initially bare AlN(10-10), after adsorbing 13.0 F per nm² (0.93 nm² cell) was studied in r²SCAN+rVV10 (remark: a rebuilt layer, which a real surface needn't reach; not fully relaxed), where its E$_{HOMO}$ of the slab's top half (vs. vacuum level) equals -5.69 eV and its lowest unoccupied eigenvalue of the upper half of the slab, aligned to the vacuum level equals -4.35 eV.
Within scalar-relativistic MP2, a pair of neutral Ru and I atoms in vacuum (lowest electronic state found, relative to the separated-atom limit) (remark: not checked against measurements) is found to have a two-body interaction energy at 1.4 Å separation of 46.10 eV, a two-body interaction energy at 1.5 Å separation of 28.71 eV, a two-body interaction energy at 1.6 Å separation of 17.48 eV, a two-body interaction energy at 1.8 Å separation of 5.095 eV, a two-body interaction energy at 2 Å separation of -0.178 eV and a two-body interaction energy at 2.2 Å separation of -2.251 eV.
B1-phase Al$_{0.67}$Sc$_{0.33}$N with Mg occupying 8.33% and Ti occupying 8.33% of cation sites (zero stress, one Al$_{24}$Sc$_{16}$Ti$_{4}$Mg$_{4}$N$_{48}$ special quasirandom structure (SQS)) was studied in LDA (remark: not checked against measurements), where its a-axis lattice constant equals 4.209 Å.
Na at the Ga position in zinc-blende gallium(III) phosphide was studied in r²SCAN, where its shortest Na–P separation, defect charge 0 equals 2.58 Å, its displacement of Na from the lattice site in charge state 0 equals 0.43 Å, its shortest Na–P separation, defect charge -1 equals 2.53 Å, its displacement of Na from the lattice site in charge state -1 equals 0.36 Å, its shortest Na–P separation, defect charge -2 equals 2.50 Å and its displacement of Na from the lattice site in charge state -2 equals 0.06 Å.
Within r²SCAN, S at the [1$\bar{1}$0] Σ11 (113) symmetric tilt grain boundary in bcc Mo (Mo-site substitution at the site of greatest compression, GB area per solute 0.99 nm²) (remark: this method missed its lab check) is found to have a segregation energy relative to a substitutional site in bulk Mo (negative = favorable segregation) of -2.57 eV.
Within HSE06, one Cl atom replacing one O atom in amorphous In-Zn oxide (In:Zn atomic ratio 1:3) (at the oxygen position bound to zinc at 1.98, 2.03 and 2.04 Å and to indium at 2.06 Å before defect formation) (remark: a learned potential made the glass; not checked against measurements; one site in one model; the ion has left its site, so it's more like an interstitial near a neutral vacancy) is found to have an E$_{CBM}$ - E(-/+) of -0.71 eV.
the reaction BN* → B* + N* on Al/Sc-terminated Al3Sc(111) was studied in harmonic transition-state theory on RPBE//rev-vdW-DF2 (remark: the surface itself rearranges), where its decadic logarithm of the forward rate coefficient in s⁻¹ at 200 °C equals 0.8, its decadic logarithm of the forward rate coefficient in s⁻¹ at 300 °C equals 2.9 and its decadic logarithm of the forward rate coefficient in s⁻¹ at 400 °C equals 4.4.
Within RPA@PBEsol//r²SCAN+rVV10, AlMe3 adsorbed on bare Ta(110) (molecular adsorption, coverage 0.81 nm⁻²) (remark: not checked against measurements; counts from the monomer, though the vapour can be largely dimers; at best metastable, as a reacted form is lower in r2SCAN+rVV10) is found to have an adsorption energy E$_{ads}$ (negative = exothermic) of -1.48 eV.
A Zn atom (bonded to 4 O; 3.32 Å from the defect) at an O vacancy (charge +2; the missing O was bonded to 4 Zn; nearest metals Zn at 2.0 Å, Zn at 2.1 Å, Zn at 2.2 Å, Zn at 2.8 Å and Zn at 3.3 Å) in amorphous multicomponent oxide with In, Ga and Zn cations in a mole ratio of 1:1:4 was studied in r²SCAN (remark: such values missed their lab check; a learned potential made the glass), where its ⁶⁷Zn C_Q equals -19.6 MHz and its EFG asymmetry parameter η equals 0.37.
HfCp(NMe2)3 adsorbed on hydroxylated rutile SnO2(110), with 4.7 terminal OH and 4.7 bridging OH per nm² (coverage 0.78 per nm², intact) was studied in r²SCAN+rVV10 (remark: the gap nearly closes, so it's sensitive to the cell and method; at best metastable, as a reacted form is lower in r2SCAN+rVV10), where its deformation energy of the substrate equals 0.13 eV, its E$_{def}$(adsorbate) equals 0.09 eV, its E$_{int}$ between the deformed adsorbate and surface equals -1.15 eV and its E$_{c}$^nl contribution to E$_{ads}$ equals -0.68 eV.
the aqueous cleavage of the Zr-N bond of Zr(OH)3-NHZr(OH)3 (a cluster model of the oxidised surface of a nitride of Zr) by H3PO4 (3 further explicit waters, etchant at 1 mol/L, a path on which the metal first binds the new group) was studied in ωB97M-V/C-PCM//B3LYP-D4 (remark: this method missed its lab check; includes the metal's uptake of water; the metal may hold too few waters; forms with a further bridge, which can be much lower, were left out), where its Gibbs free energy of the reactant complex relative to the separated reactants at 25 °C equals -185.2 kJ/mol, its relative Gibbs energy of TS1 (Zr-O formation, 25 °C, separated reactants taken as zero) equals -199.7 kJ/mol, its Gibbs free energy of the intermediate (bond intact, new non-water ligand on the metal) relative to the separated reactants at 25 °C equals -238.0 kJ/mol and its relative Gibbs energy of the post-reaction complex (25 °C, separated reactants as zero) equals -265.2 kJ/mol.
Within CCSD(T)//PBE0-D3(BJ), the gas-phase reaction Ru(MeCp)(dmpd) + H2 → Ru(MeCp)H + Hdmpd (dmpd: 2,4-dimethylpentadienyl) (remark: not checked against measurements; the saddle lies below the separated products; oxidative addition wasn't searched) is found to have a single-step enthalpy barrier at 298 K from separated reactants of 198.9 kJ/mol.
An O atom (of a hydroxyl; neighbours In at 2.06 Å (which has 6 O), In at 2.17 Å (6 O); H at 0.985 Å; 0.98 Å from the defect) at interstitial H (charge -1; as a hydroxyl; nearest metals In at 2.5 Å, In at 2.6 Å, In at 2.6 Å, Ga at 2.9 Å and In at 3.0 Å) in amorphous multicomponent oxide with In, Ga and Zn cations in a mole ratio of 1:2:1 was studied in HSE06 ΔSCF on r²SCAN geometries (remark: a learned potential made the glass; it may ionize in a larger cell; metals trap two of the electrons, and in HSE06 such forms are almost never as stable as charge +1; includes a lasting rearrangement of the glass; without the cell's charged background, about 0.2 eV higher per unit of positive charge), where its O 1s core-level binding energy shift relative to the O average in the defect-free film equals 0.56 eV.
The reaction Si-O + H2O → Si-OH + H-O of one molecule with one Si-O bond in amorphous organosilicate dielectric (SiCOH) with a CH$_{2}$ bridge fraction of 0.25 (model composition Si$_{32}$C$_{16}$O$_{48}$H$_{32}$) (single typical site: bond length 1.64 Å, Si under attack with 2 O and 2 C neighbors, departing O with 2 Si neighbors and a bond angle of 131°) was studied in r²SCAN on r²SCAN+rVV10 geometries (remark: barely checked against measurements; the glass is a bond-switching model; probably about 0.2 eV too low, to judge by coupled cluster on molecules; the highest of 2 saddles), where its E(TS) − E(free molecule) − E(empty glass) equals 1.55 eV and its activation barrier ΔE‡ referenced to the molecule's most stable precursor state at the bond equals 1.98 eV.
GaAs (F-43m) with Cd on 1.56% of the Ga sites (3.4×10²⁰ cm⁻³) (periodic array of neutral dopants, at the undoped r2SCAN lattice, no spin-orbit coupling) was studied in TASK on r²SCAN geometries (remark: not checked against measurements), where its Fermi energy measured down from the top of the valence band in the dopant-free host with as many holes and a uniform neutralizing background equals 0.151 eV.
Off-center substitutional O at the Si site in ScSi (scandium monosilicide) [No. 63] was studied in r²SCAN + defect scattering theory (remark: not checked against measurements; another form has nearly the same energy), where its average residual resistivity per at.% over crystal directions, dilute limit equals 49.5 μΩ cm per at.%, its a-axis residual resistivity per atomic percent in the dilute limit equals 84.9 μΩ cm per at.%, its Δρ$_{0}$,b/c in the dilute limit equals 50.5 μΩ cm per at.% and its out-of-plane (c-axis) residual resistivity per at.%, dilute limit equals 13.1 μΩ cm per at.%.
Within LDA, polar orthorhombic Hf$_{0.5}$Zr$_{0.5}$O$_{2}$ with Si substituting for 6.25% of the cations (epitaxially strained to the (111) plane of the polar phase at -1% biaxial strain, in its own lowest-energy orientation, single Hf$_{15}$Zr$_{15}$Si$_{2}$O$_{64}$ SQS) (remark: not checked against measurements) is found to have a minimum pseudocubic lattice parameter of 4.945 Å, a b$_{pc}$ (a$_{pc}$ ≤ b$_{pc}$ ≤ c$_{pc}$) of 4.968 Å and a max(a$_{pc}$, b$_{pc}$, c$_{pc}$) of 5.215 Å.
Within r²SCAN, (22$\bar{4}$1)/(22$\bar{4}$1) symmetric tilt interface with common [1$\bar{1}$00] axis between two grains of hcp Ti (remark: r2SCAN puts another bulk phase lower; may depend on the cell's size) is found to have a largest interstitial void radius, measured to the nearest nucleus of 2.07 Å.
interstitial H in amorphous InGaZnO4 (cooled at 3 K/ps) (mean over sites) was studied in r²SCAN + transition-state theory (remark: a learned potential made the glass; not checked against measurements; in r2SCAN it would probably ionise first at some sites), where its base-10 logarithm of the transition-state-theory rate (per second) of the lowest-barrier H hop between metal neighbors, q = -1, 100 °C equals 3.8, its base-10 logarithm of the transition-state-theory rate (per second) of the lowest-barrier H hop between metal neighbors, q = -1, 250 °C equals 6.5 and its base-10 logarithm of the transition-state-theory rate (per second) of the lowest-barrier H hop between metal neighbors, q = -1, 400 °C equals 7.9.
Within optB88-vdW//rev-vdW-DF2, *CHNH → *HCN + *H on Al$_{3}$Ti(110) (Al-terminated) (remark: the same calculation in rev-vdW-DF2 missed its lab check) is found to have an activation barrier relative to the adsorbed reactant of 1.05 eV.
Within scalar-relativistic MP2, a pair of neutral S and Bi atoms in vacuum (lowest state found, impact parameter b = 0, vs. E$_{cm}$) (remark: not checked against measurements) is found to have an apsis of the collision at 300 eV of 0.864 Å, an apsis of the collision at 1000 eV of 0.619 Å and an apsis of the collision at 3000 eV of 0.4303 Å.
C on N's site in h-BN [P63/mmc] (with the pure elements as reservoirs) was studied in r²SCAN+rVV10 with HSE06 band edges (remark: not checked against measurements), where its defect formation energy with E$_{F}$ halfway between the VBM and CBM equals 4.22 eV and its q minimizing the formation energy E$_{f}$(q) at E$_{F}$ = E$_{g}$/2 above the VBM equals -1 e.
Within transition-state theory on HSE06-D3(BJ)//r²SCAN+rVV10, the reaction H* + H* → H2(g) (recombinative desorption) at neighbouring atoms of two dimers in one row (Ge-H and Ge-H) on otherwise clean Ge(001)-2×1, strained by +1.5% in its plane (2.64 nm² cell) (remark: r2SCAN+rVV10 missed its lab check on barriers) is found to have a base-10 logarithm of the barrier-crossing rate constant in s⁻¹ at 300 °C of -0.5, a base-10 logarithm of the barrier-crossing rate constant in s⁻¹ at 400 °C of 1.6 and a base-10 logarithm of the barrier-crossing rate constant in s⁻¹ at 500 °C of 3.1.
the surface reaction HCN* → CN* + H* on the Si-terminated MnP-type RhSi(011) surface (axes b < a < c) was studied in RPBE//rev-vdW-DF2 (remark: not checked against measurements), where its reaction energy relative to isolated adsorbed species, without coadsorbate interactions equals -0.24 eV.
A C atom (bonded to 2 H, C and S) of intact adsorbed EtSH on (111)-oriented CoSi$_{2}$ with a bare surface ending in the atomic planes Si, Co, Si (adsorbate coverage of 0.91 per nm²) was studied in r²SCAN+rVV10, where its C-H bond distance equals 1.09 Å, its d(C–C) equals 1.51 Å, its C-S bond distance equals 1.84 Å and its z − z(top heavy atom of the adsorbate-free surface) equals 2.8 Å.
Within a mean-field microkinetic model on rev-vdW-DF2 (worse than guessing on published processes), Ru thermal ALD on Ru(0001) with RuH$_{2}$(PF$_{3}$)$_{4}$ as the precursor and NH$_{3}$ as the co-reactant (doses: 10 Pa for 2 s then 100 Pa for 10 s, with 5 s purges) (remark: this model missed its lab check; unlimited, CVD-like growth from an endless supply of gas) is found to have a net areal density of Ru atoms added per cycle at 200 °C of 0.19 atoms/nm² and a net areal density of Ru atoms added per cycle at 300 °C of 0.21 atoms/nm².
W on Si's site in 3C-SiC [F-43m] (charge +2, no free-carrier scattering) was studied in PBEsol (partly with r²SCAN force constants) + T-matrix and Boltzmann transport (remark: the same calculation in r2SCAN missed its lab check on dopants that give free carriers; the defect's scattering is probably a little low; rough, as it's largely extrapolated to long waves; from a small supercell, whose images affect the defect strongly), where its lattice thermal conductivity (LTC) with 1 × 10^21 defects/cm^3 at T = 300 K equals 39.9 W/m-K.
CoF(CO)$_{2}$ → CoF(CO) + CO (gas phase) was studied in ωB97M-V//ωB97X-D3(BJ) (remark: not checked against measurements), where its ΔE$_{diss}$(0 K) equals 0.76 eV.
Within rev-vdW-DF2//r²SCAN+rVV10, ethanol adsorbed on amorphous TiO$_{2}$ surface with an OH density of 4.1 nm⁻² (1.46 nm² supercell) (remark: not checked against measurements; one patch of a glass that a learned potential made) is found to have a molecular adsorption energy (negative if bound) of -1.07 eV.
Within harmonic transition-state theory on optB88-vdW//rev-vdW-DF2, the reaction Ir(acac)(CO)2* → Ir(CO)2* + acac* on Ir(111) precovered with 2.5 acac per nm² (1.61 nm² cell, acac: acetylacetonate) (remark: the same calculation in rev-vdW-DF2 missed its lab check on clean surfaces' barriers; DFT didn't follow the whole path; may be too fast, as any rise to the separated fragments isn't counted) is found to have a decadic logarithm of the forward rate coefficient in s⁻¹ at 200 °C of -1.5, a decadic logarithm of the forward rate coefficient in s⁻¹ at 300 °C of 0.9, a decadic logarithm of the forward rate coefficient in s⁻¹ at 400 °C of 2.6 and a log10 of the reactive uptake coefficient at 300 °C, excluding site blocking by the layer of -4.6.
Within RPBE//r²SCAN+rVV10, the reaction Al(CH3)3(g) + H* → Al(CH3)2* + CH4(g) (exchange with a surface group; the molecule's C atom bonds to the surface group's H atom, and the rest of the molecule stays on the surface) at a surface P atom on H-covered InP(001)-2×2 (dimers with one H each, 1.39 nm² simulation cell) (remark: not checked against measurements) is found to have an E$_{a}$ from the adsorbed state of 0.70 eV, a transition state energy with respect to the isolated reactants of 0.51 eV and an E$_{a}$,rev (from adsorbed products) of 0.95 eV.
Within HSE06, a vacancy of N in Si2N2O [Cmc21] (net spin 1 μB at charge 0 and 0 μB at charge -1) (remark: the same atoms are lower as another defect; such values missed their lab check) is found to have a reorganisation energy λ for q = 0, starting at the q = -1 equilibrium geometry of 1.21 eV, a HR factor, q = 0, starting at the q = -1 geometry of 24, a ħΩ (charge 0, 0/-1 configuration coordinate) of 44 meV, a reorganisation energy λ for q = -1, starting at the q = 0 equilibrium geometry of 1.29 eV, a HR factor, q = -1, starting at the q = 0 geometry of 23 and a ħΩ (charge -1, 0/-1 configuration coordinate) of 51 meV.